Simulation summary

r²SCAN on r²SCAN+rVV10 geometries predicts that a surface Hf atom (bonded to 5 O, and to O of the adsorbate; 1.4 Å below the adsorbate-free surface's top heavy atom) beside reacted W(CO)6 (turned into C6H2NO6W (with NH2 from the slab, on Hf)) on aminated m-HfO₂(001) (3.8 μ-NH₂ nm⁻², 3.8 μ-OH nm⁻²) (areal coverage of 0.95 per square nanometer) (remark: the surface is metastable, as it has a lower form; other products may be lower) has a ground-state q_Bader(Hf) of 2.58 e and a Hf Bader charge (core-hole state, incl. hole charge) of 2.72 e.
r²SCAN on r²SCAN+rVV10 geometries gives a Hf atom (bonded to 4 N, and to O of the surface) of intact adsorbed Hf(NMe2)4 on OH/H₂O-terminated AlN(0001) (3:1, one adsorbate on each top Al atom) (areal coverage of 1.00 per square nanometer) (remark: the slab has an unscreened polarization field; the surface is metastable, as it has a lower form; at best metastable, as a reacted form is lower) a ground-state q_Bader(Hf) of 2.39 e, a Hf Bader charge (core-hole state, incl. hole charge) of 2.38 e and an extra electrons in the adsorbate's Bader volumes with the core hole relative to the ground state (overestimate of charge transfer) of 0.15.